Calculated properties

Within hybrid DFT (HSE06), LiRuO<sub>3</sub>(11-20) (space group #167) (thickness t = 5.1 Å) is found to have a calculated band gap E<sub>g</sub> of 0.0 eV.

Within hybrid DFT (HSE06), Pt<sub>2</sub>CuIn<sub>4</sub>(10-11) (space group #166) (thickness t = 3.7 Å) is found to have a calculated band gap E<sub>g</sub> of 0.0 eV.

ZrTiAs (space group #139) was studied in r2SCAN-L, where its calculated band gap E<sub>g</sub> equals 0.0 eV.

monoclinic Si₄SOSe₆ (space group Cm, monoclinic) was studied in DFT (r2SCAN), where its calculated band gap E<sub>g</sub> equals 2.5 eV.

Within HSEsol, Pd<sub>3</sub>Au<sub>4</sub>(010) (space group #71) (thickness t = 9.8 Å) is found to have a calculated band gap E<sub>g</sub> of 0.0 eV.

Within vdW-DF2, a (11-20)-oriented film of SrIrNiZn (around 8 angstroms thick, outermost iridium swapped out for platinum) is found to have a calculated band gap E<sub>g</sub> of 0.0 eV.

Within GW (G₀W₀@r2SCAN), indium tantalate (InTaO<sub>4</sub>) (space group #65) is found to have a calculated band gap E<sub>g</sub> of 4.2 eV.

Ti<sub>2</sub>NbMo<sub>3</sub>(010) (space group #38) (thickness t = 4.4 Å) was studied in DFT (r2SCAN), where its calculated band gap E<sub>g</sub> equals 0.0 eV.

Ba<sub>2</sub>SrAu<sub>6</sub>(10-10) (space group #191) (thickness t = 7.1 Å) was studied in HISS, where its calculated band gap E<sub>g</sub> equals 0.0 eV.

Within sX-LDA, AgZnInSe<sub>3</sub>(010) (space group #8) (thickness t = 8.3 Å) is found to have a calculated band gap E<sub>g</sub> of 2.0 eV.

CaPdNiP<sub>2</sub>(100) (space group #119) (thickness t = 8.0 Å) was studied in MS-B86bl, where its calculated band gap E<sub>g</sub> equals 0.0 eV.

Within DFT (r2SCAN), the (101) surface of FrAlGe (space group P4/nmm) (7.9 Å film) is found to have a calculated band gap E<sub>g</sub> of 0.0 eV.

SnGe5Se3Te3 (space group Cm) was studied in optB86b-vdW, where its calculated band gap E<sub>g</sub> equals 0.2 eV.

BaIr2B2 (space group I4/mmm) was studied in HSEsol, where its calculated band gap E<sub>g</sub> equals 0.0 eV.

Within MS1, Zr<sub>2</sub>N(001) (space group #141) (thickness t = 11.9 Å) is found to have a calculated band gap E<sub>g</sub> of 0.0 eV.

Within optPBE-vdW, HfTiGe (space group #139) is found to have a calculated band gap E<sub>g</sub> of 0.0 eV.

Mg<sub>4</sub>ZnSTe<sub>4</sub> (space group #1) was studied in DFT (PBEsol), where its calculated band gap E<sub>g</sub> equals 2.1 eV.

Within hybrid DFT (HSE06), AgCuNiSn (space group #11) is found to have a calculated band gap E<sub>g</sub> of 0.0 eV.

Within hybrid DFT (HSE06), Pt2PdGe4 (space group R-3m) is found to have a calculated band gap E<sub>g</sub> of 0.0 eV.

Within evGW@r2SCAN, Rb<sub>2</sub>ScAlF<sub>4</sub>Cl<sub>4</sub> (space group #139) is found to have a calculated band gap E<sub>g</sub> of 9.9 eV.

Within HSE12s, Co<sub>2</sub>Pt<sub>2</sub>Ni<sub>3</sub>(100) (space group #12) (thickness t = 8.0 Å) is found to have a calculated band gap E<sub>g</sub> of 0.0 eV.

Within hybrid DFT (HSE06), Hf<sub>2</sub>In<sub>5</sub>(100) (space group #127) (thickness t = 10.2 Å) is found to have a calculated band gap E<sub>g</sub> of 0.0 eV.

A 2D form of TaPt<sub>2</sub>S<sub>3</sub>Se<sub>3</sub> (space group #8) (1 ML) was studied in SCAN+rVV10, where its calculated band gap E<sub>g</sub> equals 0.0 eV.

Within hybrid DFT (HSE06), Ag<sub>4</sub>Sn (space group #87) is found to have a calculated band gap E<sub>g</sub> of 0.0 eV.